DFT results

Experimentally, YAlO3 (perovskite, Pnma) has a formation enthalpy of -1813.4 kJ/mol (298 K). With AM05, we obtain for YAlO₃ (yttrium monoaluminate) (R3̄c, rhombohedral) (remark: doubtful: it includes the strain energy of another functional's geometry) a ΔH_f of -3.39 eV/atom.
With r²SCAN, we obtain for Mo2F5 (C2/c) (remark: not the ground state; doubtful: it includes the strain energy of another functional's geometry) a ΔH_f of -2.23 eV/atom.
With PBEsol, we obtain for WZrC₂ (R3̄m, rhombohedral) a ΔH_f of -0.53 eV/atom.
Calculations on Ag₃BO₃ (silver(I) orthoborate) (R32, rhombohedral) with SevenNet-0 (machine-learned potential) yield a ΔH_f of -0.91 eV/atom.
Calculations on TaSiC₂ (Pm, monoclinic) with PBEsol (remark: doubtful: it includes the strain energy of another functional's geometry) yield a ΔH_f of 0.09 eV/atom.
With rVV10, we obtain for PbMgSe₂ (P6̄m2, hexagonal) a ΔH_f of -0.64 eV/atom.
Calculations on SrCo₂O₃ (Cmmm, orthorhombic) (spins ferromagnetic) with PBE yield a ΔH_f of -1.40 eV/atom.
Calculations on CoPtMnNi (P4mm, tetragonal) with PET-OMat-S (machine-learned potential) (remark: doubtful: it relaxed to a cell whose proportions differ from the given one's by over 8%) yield a ΔH_f of -0.04 eV/atom.
With LDA, we obtain for VSnSe₄ (P3̄m1, trigonal) (spins ferromagnetic) a ΔH_f of -0.43 eV/atom.
With r2SCAN+rVV10, we obtain for Hf₂NbTiO₈ (P4̄2m, tetragonal) (remark: doubtful: it includes the strain energy of another functional's geometry) a ΔH_f of -3.50 eV/atom.
With LDA, we obtain for CoPdGeSi (Pmn2₁, orthorhombic) a ΔH_f of -0.49 eV/atom.
With LDA, we obtain for KBi₄O₆I (P6/mmm, hexagonal) a ΔH_f of -1.09 eV/atom.
Calculations on MnFeNi₆ (P4/mmm, tetragonal) with PBEsol (remark: doubtful: it includes the strain energy of another functional's geometry) yield a ΔH_f of -0.08 eV/atom.
Calculations on Co₂Cu₇P₃ (P3̄c1, trigonal) with PBE yield a ΔH_f of -0.03 eV/atom.
With PBEsol, we obtain for ordered PbZr₀.₅Ti₀.₅O₃ (R3m, rhombohedral) a ΔH_f of -2.47 eV/atom.
With LDA, we obtain for ordered Zr₀.₅Ti₀.₅N (C2/m, monoclinic) (C2/m order) a ΔH_f of -2.21 eV/atom.
Calculations on LiRu3S6 (P-3m1) with LDA (remark: doubtful: it includes the strain energy of another functional's geometry) yield a ΔH_f of -0.63 eV/atom.
With PBE, we obtain for Al₄HfZrC₅ (R3m, rhombohedral) a ΔH_f of -0.44 eV/atom.
Calculations on ordered Sn₀.₂Ge₀.₁Si₀.₇ (Imm2, orthorhombic) with r²SCAN yield a ΔH_f of 0.11 eV/atom.
With AM05, we obtain for SbTe₃ (R3m, rhombohedral) a ΔH_f of 0.05 eV/atom.
When HfO2 (phase not stated) is measured, the formation enthalpy is -1145 kJ/mol (298 K). Calculations on cubic hafnium(IV) oxide with PBEsol yield a ΔH_f of -3.64 eV/atom.
Calculations on HfTi₂SiO₈ (Pmm2, orthorhombic) with revTPSS (remark: doubtful: it includes the strain energy of another functional's geometry) yield a ΔH_f of -2.99 eV/atom.
With PBE, we obtain for MgZnO2 (C2/c) (remark: doubtful: it includes the strain energy of another functional's geometry) a ΔH_f of -2.01 eV/atom.
Calculations on Ta₂NbMoC₂ (P3m1, trigonal) with PBEsol yield a ΔH_f of -0.52 eV/atom.
With PBE, we obtain for AlBNAs (Pmm2, orthorhombic) a ΔH_f of -0.22 eV/atom.
Calculations on CsCu₃S₂ (P3̄m1, trigonal) with r²SCAN yield a ΔH_f of -0.64 eV/atom.
Calculations on Si₉C (Cm, monoclinic) with PET-OMAD-S (machine-learned potential) yield a ΔH_f of 0.09 eV/atom.
With MACE-MPA-0 (machine-learned potential), we obtain for Hf3Ti2O10 (I4/mmm) a ΔH_f of -3.35 eV/atom.
Calculations on Sn2GeSe3 (P-3m1) with PBEsol (remark: doubtful: it includes the strain energy of another functional's geometry) yield a ΔH_f of -0.36 eV/atom.
Calculations on Mg₂TiGeO₆ (R3, rhombohedral) with PBE yield a ΔH_f of -2.46 eV/atom.
With PET-MAD-S 1.6 (machine-learned potential), we obtain for Mg₆S₄SeTe (P3m1, trigonal) a ΔH_f of -1.51 eV/atom.
With r²SCAN, we obtain for Pt₆GaPb (P4/mmm, tetragonal) a ΔH_f of -0.30 eV/atom.